formula & space group & case & method & remark & net magnetic moment [μB per atom] & measured \\
\hline
Fe$_{2}$Zn$_{3}$ & P$\bar{3}$m1 & - & LDA (VWN) & - & 0.79 & - \\
Fr$_{2}$MnI$_{2}$Cl$_{4}$ & I4/mmm & - & GGA-PBEsol & - & 0.33 & - \\
WCoIr & Imm2 & - & GGA-PBEsol & - & 0.26 & - \\
Mn$_{3}$Pb & Pm$\bar{3}$m & - & r²SCAN+rVV10 & not the ground state & 2.97 & - \\
MnPd3O6 & Cmmm & - & r²SCAN+rVV10 & - & 0.45 & - \\
LiLu$_{2}$RuO$_{6}$ & P2$_{1}$/c & - & LAK & - & 0.30 & - \\
Cu2FeBr4 & I-42m & - & r²SCAN & - & 0.00 & - \\
Sr$_{2}$MnSnO$_{6}$ & I4/m & +2.4% (001) biaxial strain & GGA-PBEsol & - & 0.30 & - \\
Fe6Pt4NiPd & I4/mmm & - & PBEsol+SOC & - & 1.64 & - \\
MnO & R3m & on the lattice of CoO & TM & - & 0.00 & - \\
Cu2SnSiO6 & Pmm2 & - & HSE06+D3(BJ) & not the ground state & 0.20 & - \\
Co$_{2}$AgAl$_{2}$ & C2/m & - & r²SCAN & - & 0.72 & - \\
Co$_{3}$PtMn$_{4}$ & Im$\bar{3}$m & - & r²SCAN & - & 2.14 & - \\
Cu$_{3}$Co & Pm$\bar{3}$m & - & LDA & - & 0.29 & - \\
L12 Mn$_{3}$Ge & - & uniaxial ε_[001] = +2.4%, ε$_{⊥}$ = 0 & LAK & - & 2.98 & unstrained Mn3Ge (D0_22, I4/mmm): saturation moment per atom 0.23 μB (298 K, composition Mn3.4Ge) \\
Fe$_{3}$Mo$_{3}$Ge$_{2}$ & R32 & - & HSE & - & 1.12 & - \\
Zr$_{2}$Co$_{2}$Ag & Immm & -1.5% (001) biaxial strain & TM & - & 0.14 & - \\
Ba$_{2}$OsBiO$_{6}$ & R$\bar{3}$ & uniaxially strained by +0.75% along [1$\bar{1}$00] & r²SCAN & not the ground state & 0.30 & - \\
KMnTe2 & I-4m2 & - & HSE & - & 1.00 & - \\
FeCo$_{2}$Ni$_{5}$ & P2/m & - & optB88-vdW & - & 1.10 & - \\
CsNdS$_{2}$ & R$\bar{3}$m & - & r²SCAN0 & - & 0.75 & - \\
VZr$_{2}$TiN$_{4}$ & Cmmm & constrained to the HfZr$_{2}$TiN$_{4}$ lattice & GGA-PBEsol & - & 0.14 & - \\
BaRuF$_{6}$ & R$\bar{3}$m & - & HSE & - & 0.25 & - \\
Hf$_{2}$CrN$_{3}$ & Immm & - & SCAN & - & 0.42 & - \\